macedonite (TiPbO3) was studied in HSE06, where its calculated bandgap energy equals 2.98 eV.
Al5RhTi [P4/mmm] was studied in HISS, where its wavenumber of the lowest-lying optical phonon at the Brillouin zone centre (negative if imaginary) equals 167.2 1/cm.